| Formula | Symmetry | System | Method | Remark | Result |
|---|---|---|---|---|---|
| gaseous MoH2(EtCp)(HCOO) | - | - | PBE0-D3(BJ)//ωB97X-D3(BJ) | - | energy of the triplet relative to the singlet 2.0 kJ/mol |
| bixbyite O₃Y₂ | - | complex formed by an aluminum-for-yttrium substitution and a fluorine-for-oxygen substitution, charge +1, C1 symmetry, local vibrational mode: the only one, mainly a stretch of O-Al | PBEsol at r²SCAN's lattice | its lab check passed, but had no case like this; may lie within the host's longitudinal optical band | harmonic wavenumber 623 cm-1 |
| AlCTi₂ | #194 | MAX phase, shear system (101̄0)[1̄21̄0], all other stress components held at zero | r²SCAN | - | stiffness of the softest long-wavelength acoustic wave (at 17.5% shear strain) 48.2 GPa |
| reaction Ir(acac)(CO)2* → Ir(acac)(CO)* + CO* on Ir(111) precovered with 5.6 CO per nm² | - | 1.61 nm² cell, acac: acetylacetonate | harmonic transition-state theory on r²SCAN+rVV10//rev-vdW-DF2 | the same calculation in rev-vdW-DF2 missed its lab check on clean surfaces' barriers; may be too fast, as any rise to the separated fragments isn't counted | log10 of the forward rate constant in s⁻¹ (200 °C) 7.0; log10 of the forward rate constant in s⁻¹ (300 °C) 8.2; log10 of the forward rate constant in s⁻¹ (400 °C) 9.0; log10 of the reaction probability per collision from the gas (300 °C, if the layer doesn't block it) 0.0 |
| Si-H cleavage reaction between the F⁻ anion and silicon in aqueous media (cluster model: SiH(SiH₃)F-H) | - | explicit solvation by 3 further H2O, 1 mol dm⁻³ etchant, by an associative mechanism | ωB97M-V/SMD//B3LYP-D4 | this method missed its lab check; no saddle was found, so a constrained structure stands in for it | Gibbs energy of the first transition state relative to the separated reactants (Si-F forms, 25 °C) 30.3 kJ/mol |
| W(110) loaded with 14.2 F per nm², starting from the bare surface | - | one impact of a neutral 25 eV Ar atom, incident along the normal, aimed at a point 0.1 Å from the middle of the widest gap between the top atoms, on a line that passes 1.92 Å from F 1.6 Å above the top and 1.74 Å from F 1.2 Å above the top, slab at 0 K | r²SCAN molecular dynamics | not checked against measurements; one trajectory, not a mean | number of the slab's bonds left broken (between the atoms that remain, after relaxing) 1; number of new bonds in the slab (between the atoms that remain, after relaxing) 1 |
| bare bixbyite In2O3(111) | - | surface In atom (bonded to 5 O, and to Cl of the adsorbate; 0.8 Å below the adsorbate-free surface's top heavy atom; one of 2 alike) beside reacted SiH2Cl2 (split into ClH2Si (on O) and Cl (on In)), coverage 0.56 per nm² | PBEsol ΔSCF on r²SCAN+rVV10 geometries | its lab check passed, but had no case like this; other products may be lower | core-level In 3d5/2 binding-energy shift (relative to the substrate's own line) -0.02 eV |
| Al₂Pt | #225 | fluorite structure, equibiaxial tensile strain in the (111) plane, relaxed along the plane normal | r²SCAN | - | volume change (at 0.8% biaxial strain) 0.8 %; volume change (at 2% biaxial strain) 1.9 %; volume change (at 4% biaxial strain) 4.1 %; volume change (at 6% biaxial strain) 6.4 % |
| the aqueous cleavage of the Si-Si bond of Si(SiH3)(OH)2-SiH3 (a cluster model of silicon) by HF | - | 6 further explicit waters, etchant at 1 mol/L, associative path | LC-ωPBE-D3(BJ)/SMD//B3LYP-D4 | this method missed its lab check; the change with temperature is unreliable; rough, as its top isn't a saddle | log10 of the Eyring rate per bond in s⁻¹ (80 °C, 1 mol/L of etchant) -1.9 |
| clean adatom/rest-atom reconstructed Si(111)-(2×2) after uptake of 5.9 HF/nm² | - | reaction HF(g) → HF(surface, split or whole), 1.53 nm^2 surface supercell | rev-vdW-DF2//r²SCAN+rVV10 | r2SCAN+rVV10 missed its lab check on metals; a rebuilt layer, which a real surface needn't reach | mean reaction energy (from zero up to this coverage) -2.55 eV; mean reaction energy (from 3.9 per nm² up to this coverage) -2.41 eV |
| gas-phase ion-pair formation e⁻ + Cu(NMe2)2 → Cu(NMe2)⁻ + NMe2⁺ (rearranged) + e⁻ | - | - | PBE0-D3(BJ)//ωB97X-D3(BJ) | not checked against measurements | thermochemical threshold energy at 0 K 7.67 eV |
| Rh | #225 | vacancy-mediated calcium diffusion, substituting for Rh, as a complex with a vacant Rh site | PBEsol on r²SCAN geometries | the same calculation in r2SCAN missed its lab check on differences between solutes | activation energy of diffusion with equilibrium vacancies 3.63 eV; activation energy of diffusion at a fixed vacancy concentration 1.47 eV |
| GeS₂ (amorphous) | - | one Xe atom, at one cell's bottleneck, in a ring of 12 Ge and 12 S atoms, centred 2.73 Å from the nearest atom of the undisturbed glass, closest contact Xe to S 3.35 Å | r²SCAN+rVV10 | a learned potential made the glass; the top is approximate, as no saddle converged | length of the hop over the barrier 4.1 Å; largest net move of an atom of the glass in the hop over the barrier 1.1 Å; barrier of that single hop from its shallower side (at coarser settings) 0.29 eV; barrier of that single hop from its deeper side (at coarser settings) 0.51 eV |
| HCN* → CN* + H* on Al-precovered Al/Ir-terminated IrAl(110) (15.6 Al/nm²) | - | cell cross-section 1.02 nm^2 | rev-vdW-DF2 | - | C-H distance in the transition state (breaking bond) 1.74 Å; magnitude of the transition state's imaginary frequency (rigid slab) 1051 cm-1; zero-point correction to the forward barrier -0.15 eV |
| ordered Hf₀.₅Zr₀.₅O₂ | #7 | rhodium-for-hafnium substitution, polar orthorhombic phase, Hf and Zr in alternate (001) planes, charge +1, spin 1, about C1 symmetry, nucleus: Zr with 7 O at 2.03 to 2.33 Å, 3.4 Å from the atom with the most spin | r²SCAN on HSE06 geometries | not checked against measurements; the sign means little, as η is near 1 | quadrupole coupling eQVzz/h of ⁹¹Zr -25.5 MHz |
| amorphous Si₃N₄ surface with 4.3 F/nm² and 4.3 NH/nm² | - | etch step (*N)3SiF + CF4(g) → (*N)2SiF2 + *N(CF3) (CF4 breaking the Si-N back bond), cleavage of the 1.73 Å bond of the Si initially coordinated by F at 1.58 Å and N at 1.73, 1.77 and 1.80 Å, cell area 1.16 nm² | rev-vdW-DF2//r²SCAN+rVV10 | not checked against measurements; its edge-sharing tetrahedra may be unusually reactive; one patch of a glass that a learned potential made; one site of one small amorphous model; the surface is metastable, as it has a lower form | reaction energy (from the separated reactants to the product) 0.66 eV |